We ran HISS on CaCu3Sn4O12 in Im-3 and found that its theoretical width of the largest electronic gap close to E_F is 4.533 eV, its theoretical HOMO-LUMO energy gap ΔE_HL is 4.533 eV and its largest local magnetic moment (spin contribution) is 0.777 μB. When a Co_Pt center in SrPt2GaAl in I-4m2 (1 in 10) is calculated with PBEsol, the substitution energy is 1.89 eV. When the RbCoBiCl6 (11-20) surface in P312 (13.4 Å film) is calculated with r2SCAN+rVV10, the IP is 6.12 eV. We ran r2SCAN+D3(BJ) on a 2D sheet of AsP in C2/m (1 layer) and found that its E_vac − E_CBM is 3.95 eV. When a Bi_Sb center in Pd5Cu2Sb in Fmmm (1 in 4) is calculated with r2SCAN, the substitution energy is 0.85 eV. We ran LDA on a film with its surfaces parallel to the (001) planes of HfNb6Mo2 (about 9 Å thick (on the ordered crystal's own axes)) and found that its WF is 3.33 eV. When the Ti4CuGaN2 (11-20) surface in P-6m2 (4.4 Å film) is calculated with LDA, the WF is 3.61 eV. We ran r2SCAN on a neutral v_F center in FrMnF3 in Pm-3m (30-atom cell) and found that its total magnetization of the cell is 1 μB and its largest local magnetic moment (spin contribution) is 4.460 μB.